First-principles data

Crystal & Symmetry & Case & Functional & Remark & Result \\
\hline
reaction CN* → C* + N* on Al-terminated γ-TiAl(110) & - & - & harmonic transition-state theory on r²SCAN+rVV10//rev-vdW-DF2 & the same calculation in rev-vdW-DF2 missed its lab check on barriers; the slab's lower magnetic state isn't used & log10 k$_{fwd}$ (s⁻¹) at 200 °C 3.6; log10 k$_{fwd}$ (s⁻¹) at 300 °C 5.3; log10 k$_{fwd}$ (s⁻¹) at 400 °C 6.4; base-10 logarithm of the per-site reverse rate constant in s⁻¹ at 300 °C and unit coverages -8.4 \\
amorphous In-Ga-Zn-O (In:Ga:Zn = 3:1:1) & - & O atom (bonded to 3 In and 1 Ga at 1.88 to 2.38 Å), defect-free, quenched sample 4 & HSE06 on r²SCAN geometries & such values missed their lab check; a learned potential made the glass & electric quadrupole coupling constant C_Q of the O-17 nucleus -3.46 MHz \\
α-cristobalite SiO2(101) with 4.9 single silanols per nm² & - & reaction O-SiMe3* + Sn(NMe2)4 → O-Sn(NMe2)3* + SiMe3(NMe2) (inhibitor's displacement; following O-H* + SiMe3(NMe2) → O-SiMe3* + HNMe2; the grafted Si is bonded to one O of the surface), 1.63 nm² cell & HSE06-D3(BJ)//r²SCAN+rVV10 & not checked against measurements; a lower path may exist & barrier height referenced to the adsorbed state 2.51 eV; TS energy vs. separated reactants 1.16 eV; E$_{a}$,rev (from adsorbed products) 1.19 eV \\
atomic Si adsorbed on Ni/Si-terminated NiSi(111) & - & - & r²SCAN+rVV10//rev-vdW-DF2 & the same calculation in rev-vdW-DF2 missed its lab check & reaction energy of formation from gaseous SiH$_{4}$ and gaseous H$_{2}$ -0.79 eV \\
layered hexagonal (held flat) GaN with Zn on 12.5% of the cation sites and Si on 12.5% of the cation sites & - & stress-free, one quasi-random Ga36Zn6Si6N48 cell & r²SCAN+rVV10 & - & ECN of N 3.5; mean bond length around N 1.920 Å \\
Mg in place of Ti at the 180° domain wall on (100) in tetragonal PbTiO3 & - & with a and b clamped to SrTiO3, charge -2, defect at (0.5, 0.5, 0.5) of the non-polar parent's cell, one defect per 65 Å² of wall, wall moving held flat & r²SCAN on r²SCAN+rVV10 geometries & not checked against measurements; uncorrected for its images' field, which can attract the wall & activation energy for the domain wall to step through the defect (easier direction) 0.182 eV; energy barrier for the domain wall to step through the defect in the harder direction 0.182 eV; E$_{a}$ for domain-wall motion past the defect (overall, easy direction) 0.522 eV; E$_{a}$ for domain-wall motion past the defect (overall, hard direction) 0.522 eV \\
amorphous ZrO2 on amorphous Al2O3 & - & O atom (bonded to 3 Zr at 2.04 to 2.22 Å; 0.7 Å into the amorphous ZrO2 from the interface) in a stack & PBEsol ΔSCF on HSE06 geometries & atoms' shifts narrowly missed their lab check; one small model of the interface & O 1s BE shift (reference: mean peak position inside the amorphous ZrO$_{2}$ film) -0.02 eV; initial-state contribution to the O 1s core-level shift relative to the mean line inside the amorphous ZrO$_{2}$ -0.04 eV; final-state contribution to the O 1s core-level shift relative to the mean line inside the amorphous ZrO$_{2}$ 0.02 eV \\
HCO adsorbed on Ir(111) already carrying 7.8 O adatoms per square nanometre & - & 1.03 nm² cell & r²SCAN+rVV10//rev-vdW-DF2 & the same calculation in rev-vdW-DF2 missed its lab check on clean surfaces & ΔE$_{f}$ (vs. CH$_{4}$(g), H$_{2}$O(g), H$_{2}$(g)) 2.05 eV; adsorption energy relative to that on the clean surface (positive = destabilized) 0.86 eV \\
gas-phase dissociative electron attachment e⁻ + AcOnBu → CH3CH2CH2CHOC(O)CH3⁻ + H & - & parent molecule: butyl acetate & PBE0-D3(BJ)//ωB97X-D3(BJ) & not checked against measurements & 0 K thermochemical threshold energy 3.58 eV \\
β-Si3N4 & P63/m & B on Si's site next to Hf on Si's site, charge -1, C1 but nearly Cs symmetry, atom: the defect's B, with 4 N as neighbours & DFT (r2SCAN) & - & Einstein frequency along the stiffest axis (all other atoms fixed) 812 cm^-1; Einstein wavenumber along the intermediate principal axis (all other atoms fixed) 759 cm^-1; single-atom vibrational frequency in the softest direction with all other atoms frozen 526 cm^-1 \\
bare Mo(110) surface & - & C atom (bonded to H and 2 C, and to 3 Mo of the surface) of intact adsorbed Pt(MeCp)Me3, coverage 0.89 per nm² & RPBE ΔSCF on r²SCAN+rVV10 geometries & not checked against measurements; partly dissociated, with a bond stretched by over 18% & core-level C 1s binding-energy shift (relative to C bonded to H, 2 C and Pt in gaseous Pt(MeCp)Me3, 1.41, 1.43 and 2.33 Å from its heavy neighbours, after adding the adsorbate-free surface's work function) -1.27 eV \\
L21 MgNi$_{2}$Sn & - & - & DFT (r2SCAN) & not checked against measurements & specific Sharvin conductance, (001) plane 0.902 ×10¹⁵ S/m²; specific Sharvin conductance, (110) plane 0.912 ×10¹⁵ S/m²; specific Sharvin conductance, (111) plane 0.933 ×10¹⁵ S/m²; average Sharvin conductance per unit area over all plane orientations 0.913 ×10¹⁵ S/m² \\
W substituting for Si at the coincidence interface of tetragonal WSi2(110) with Si-terminated 3C-SiC(111) & - & substituting for Si 1.2 Å from the interface plane, one antisite atom per 0.71 nm², matched at 4:9 surface cells, rotated by 0.2°, SiC strained by -1.7% and -2.5% & DFT (r2SCAN) & not checked against measurements; an idealized interface, with no sites tried inside the SiC & energy change on moving the solute from a substitutional site in bulk WSi$_{2}$ to the segregation site -3.29 eV \\
rearranged, initially bare monoclinic HfO$_{2}$(001) surface in which 2.8 O atoms per nm² have each been replaced by 2 Cl & - & 1.05 nm² cell & RPBE//r²SCAN+rVV10 & a rebuilt layer, which a real surface needn't reach & vacuum-level shift ΔE$_{vac}$ from the unmodified surface, with the slab-interior potential as reference 0.17 eV \\
gaseous tris(N,N'-diisopropylformamidinato)indium (In(iPr-fmd)3) & - & C atom (bonded to 3 H and C; one of 12 alike), isolated molecule & r²SCAN+rVV10 & - & bonded C–H distance 1.09 Å; C–C bond length 1.52 Å \\
the reaction SiCH3* → CH3* + Si* on Ru(0001) & - & - & harmonic transition-state theory on rev-vdW-DF2 & this method missed its lab check on barriers & log10 k$_{fwd}$ (s⁻¹) at 200 °C 1.0; log10 k$_{fwd}$ (s⁻¹) at 300 °C 2.9; log10 k$_{fwd}$ (s⁻¹) at 400 °C 4.3; base-10 logarithm of the per-site reverse rate constant in s⁻¹ at 300 °C and unit coverages 5.9 \\
4H-silicon carbide & - & fluorine substitutional on carbon complexed with a nitrogen substitutional on carbon, 4H polytype, charge +1, spin 1/2, on the hexagonal site of C and the quasi-cubic site of C, about C1 symmetry, nucleus: Si with 3 C at 1.86 to 1.90 Å, with the most spin & DD-PBE0 on HSE06 geometries & this charge is never the stable one; the isotropic part lacks core polarization & isotropic part of the ²⁹Si hyperfine tensor -380 MHz; axial component b of the ²⁹Si hyperfine tensor (A∥ = a + 2b) -51.2 MHz \\
non-crystalline Al$_{2}$O$_{3}$ carrying 7.2 OH per nm² of surface & - & C atom (bonded to 3 H and C; 0.8 Å above the adsorbate-free surface's top heavy atom) of intact adsorbed acetylacetone (enol), coverage 0.90 per nm² & r²SCAN+rVV10 & one small patch, and a learned potential made the glass; the surface is metastable, as it has a lower form & shortest C–H bond length 1.09 Å; length of the longest carbon–hydrogen bond 1.10 Å; C–C bond length 1.48 Å \\
substitutional Ta on the Mo site next to Se vacancy in freestanding 2H-MoSe$_{2}$ monolayer & - & - & hybrid DFT (HSE06) & such sites, shapes and spins missed their lab check & total spin moment, charge state +1 0.0 Bohr magnetons; shortest Ta–Se interatomic distance at charge +1 2.52 Å; total spin moment, charge state 0 1 Bohr magnetons; shortest Ta–Se interatomic distance at charge 0 2.52 Å; Bader charge on Ta (q = 0) 1.50 e; total spin moment, charge state -1 0.0 Bohr magnetons \\
fluorinated anatase TiO$_{2}$(101) at 10.3 F/nm² & - & reaction TiCl4* → Ti vacancy + TiCl4(g) at a top Ti atom (originally bonded to 4 O and 2 F), 1.16 nm² cell & HSE06-D3(BJ)//r²SCAN+rVV10 & not checked against measurements; a state may be metastable & etch product desorption energy 2.30 eV \\
bare cubic TaN(100), distorted & - & reaction MoO2Cl2 → MoO2Cl* + Cl*, 1.54 nm² cell & RPBE//r²SCAN+rVV10 & r2SCAN+rVV10 missed its lab check on barriers; a higher saddle may lie on the way; a structure isn't fully relaxed; its electronic state is in doubt; the ideal slab's distortion is peculiar to this cell; the saddle may be that of another motion & surface reaction barrier starting from the adsorbed state 0.90 eV; apparent activation energy relative to the separated reactants -3.13 eV \\
formation of the PH$_{3}$⁺/Ni(CO)⁻ ion pair in electron collisions with free Ni(CO)(PH$_{3}$) molecules & - & - & B2GP-PLYP-D3(BJ)//ωB97X-D3(BJ) & not checked against measurements & 0 K thermochemical threshold energy 10.69 eV \\
Rh(CH$_{2}$CHCHCH)(a) → Rh(a) + CH$_{2}$CHCHCH(a) on the (111) face of rhodium & - & - & r²SCAN+rVV10//rev-vdW-DF2 & this method puts whole depositions too far uphill; the slab's lower magnetic state isn't used & reaction energy with each species adsorbed separately 0.28 eV \\
ZnTe & F-43m & slip by 1/2[1-10] on (111), in the shuffle set, with 2×10²⁰ free electrons per cm³ & HSE06 on r²SCAN geometries & not checked against measurements & unstable stacking fault energy γ$_{usf}$ with relaxation only normal to the slip plane 697 mJ/m² \\
InGaZnO$_{4}$ in the amorphous phase & - & O atom (bonded to 1 In, 1 Ga and 1 Zn; 2.42 Å from the defect) at an O vacancy (charge 0; the missing O was bonded to 2 Ga and 1 Zn; nearest metals Ga at 1.3 Å, Zn at 1.9 Å, Ga at 2.5 Å, Ga at 3.1 Å and Zn at 3.4 Å) & LAK on r²SCAN geometries & such values missed their lab check; a learned potential made the glass & electric quadrupole coupling constant C_Q of the O-17 nucleus 4.38 MHz \\
monoclinic ordered Sc$_{0.125}$Al$_{0.875}$N & Cm & lanthanum substitutional on scandium, an ordered alloy, with the pure elements as reservoirs & rev-vdW-DF2 with HSE06 band edges & not checked against measurements & formation energy with the Fermi level at midgap 3.48 eV; equilibrium charge state for a mid-gap Fermi level 0.00 e \\
SiH$_{4}$* dissociation to SiH$_{3}$* and H* on CH$_{3}$CH(CH$_{3}$)O-precovered (4.4 nm⁻²), Si-terminated C54-TiSi$_{2}$(111) & - & 1.36 nm² cell & harmonic transition-state theory on RPBE//rev-vdW-DF2 & the layer has a lower arrangement that the search missed; the surface itself rearranges; counts from the reactant's rearranged layer; the top may be too high, as its layer is in a higher form than the reactant's; the search may have missed a lower arrangement of the layer & log10(reaction probability per collision from the gas) at 300 °C, site blocking by the layer ignored -17.1 \\
Sb_4 on 2D hexagonal BN (monolayer) & - & lowest flat-lying form & r²SCAN+rVV10 & - & shortest Sb-Sb distance in the cluster 2.77 Å; shortest bond length to surface N 3.54 Å; net Bader charge of the cluster 0.05 e; total Hirshfeld spin moment of the cluster 0.0 Bohr magnetons; cluster/support interaction energy with the isolated cluster kept at its adsorbed geometry (positive for attraction) 0.55 eV \\
B-tantalum pentoxide & - & copper substitutional on tantalum & DD-RSH-CAM & a further charge may be stable; this method missed its lab check & lower limit of the stable charge states -3 e \\
B19 WIr & - & (001) top surface, current along [010], single crystal with fully diffuse surfaces & r²SCAN + a Boltzmann size-effect model & not checked against measurements; its bulk resistivity comes from a calculation that missed its lab check & resistivity of a 5 nm wide square wire at 295 K 21.0 micro-ohm cm; resistivity of a 10 nm wide square wire at 295 K 16.8 micro-ohm cm; resistivity of a 20 nm wide square wire at 295 K 14.3 micro-ohm cm \\
hexagonal molybdenum phosphide & P$\bar{6}$m2 & free-standing (0001) slab, 0.8 nm thick,, 5 atomic layers, both faces Mo-terminated, with 5.5 H atoms/nm² adsorbed in an ordered layer on the top face & DFT (r2SCAN) & magnetic here, unlike the bulk, perhaps spuriously & adsorbate height h_H measured from the film's topmost atom 0.72 Å; minimum distance between adsorbed H and its nearest Mo neighbor 2.02 Å \\
isolated neutral N–Pt atom pair & - & lowest electronic state found, relative to the separate atoms & scalar-relativistic LDA & not checked against measurements; lacks spin-orbit coupling, which matters here & potential energy of interaction with the atoms 1.4 Å apart -2.872 eV; potential energy of interaction with the atoms 1.5 Å apart -4.921 eV \\